Calculated properties

| Compound | Symmetry | System | Functional | Remark | Surface energy [J/m2] |
|---|---|---|---|---|---|
| C3Hf4 (001) surface | C2/c | - | r2SCAN | - | 2.04 |
| O15SSe16Zn32 (100) surface | I-4 | - | r2SCAN | - | 1.41 |
| GeHgS (011) surface | Pmmn | - | r²SCAN+rVV10 | - | 0.28 |
| Zr6Cu16Al7 | Fm-3m | (311) surface | r2SCAN | - | 2.12 |
| AsTeTi (011) surface | Immm | - | PBEsol | - | 0.62 |
| Al3RuTh2 (11-22) surface | P6_3/mmc | - | r2SCAN | - | 1.39 |
| Ag8In7Se8TcTe8 (021) surface | C2 | - | r2SCAN | may be polar | 0.33 |
| AgTe2Tm (10-11) surface | P-3m1 | another cut | r²SCAN+rVV10 | may be polar | 0.63 |
| Al5RhSc (101) surface | P4/mmm | - | r2SCAN | - | 1.63 |
| MoPd (100) surface | Pmma | - | r2SCAN | - | 2.33 |
| Nd4Cu2O7 | C2/m | (201) surface, another cut | r2SCAN | may be polar | 1.21 |
| beta-Cu2O7V2 (100) surface | - | - | r²SCAN+U+rVV10 | - | 0.81 |
| MgGeO3 | Pbca | (001) surface | r2SCAN | - | 1.10 |
| YNiSn | Pnma | (101) surface, no spin | r2SCAN | - | 1.12 |
| α-PbO2-type F2Zn (110) surface | - | - | r²SCAN+rVV10 | - | 0.77 |
| N5Sc8 (10-17) surface | R-3m | - | r2SCAN | - | 1.65 |
| FeGa15O48Si16 (0001) surface | P31m | - | r2SCAN | - | 1.11 |
| ordered CdSe0.5S0.5 (11-20) surface | P3m1 | - | r2SCAN | - | 0.36 |
| K3O14V5 (0001) surface | P31m | - | r2SCAN | perhaps lowered by a distortion | 0.40 |
| GaPt3Y4 (001) surface | Pmm2 | - | r2SCAN | - | 1.00 |
| Sc2SiTe (001) surface | I4_1/amd | - | r²SCAN+rVV10 | - | 0.85 |
| Ba3CdO | I4/mcm | (110) surface | r²SCAN+rVV10 | - | 0.52 |
| ordered Ba0.5Ca0.5O (102) surface | Pnma | - | r2SCAN | - | 0.76 |
| Ni2Se3Sn (10-11) surface | P-3m1 | no spin | LDA | - | 0.61 |